Computed values

* C22H32MnN12O10 (P-1, no. 2): r²SCAN+rVV10 nearest neighbours (Mn–O) 2.12 Å
* C13H16O4 (P-1): r²SCAN+rVV10 nearest neighbours (H–O) 0.98 Å, nearest neighbours (C–H) 1.08 Å, nearest neighbours (C–O) 1.22 Å, nearest neighbours (C–C) 1.33 Å
* La2NiGa6 (Fm-3m, no. 225): r2SCAN nearest neighbours (Ni–Ga) 2.51 Å, nearest neighbours (La–Ga) 3.16 Å
* KBaOsO4 (I4mm, no. 107): r2SCAN nearest neighbours (Os–O) 1.92 Å, nearest neighbours (Ba–O) 2.65 Å, nearest neighbours (K–O) 2.76 Å
* Mg5Au6Sn (Cmmm, no. 65): r2SCAN nearest neighbours (Mg–Au) 2.77 Å, nearest neighbours (Au–Sn) 2.93 Å
* CsNpI6 (R-3m, no. 166): r²SCAN+rVV10 nearest neighbours (Np–I) 2.95 Å, nearest neighbours (Cs–I) 3.96 Å
* K2CoBr2Cl4 (C2/m, no. 12): r²SCAN+U+rVV10 nearest neighbours (Co–Cl) 2.27 Å, nearest neighbours (Co–Br) 2.45 Å, nearest neighbours (K–Cl) 3.39 Å
* Na2PdIn2O6 (C2/m, no. 12): r2SCAN nearest neighbours (Pd–O) 2.01 Å, nearest neighbours (In–O) 2.17 Å, nearest neighbours (Na–O) 2.37 Å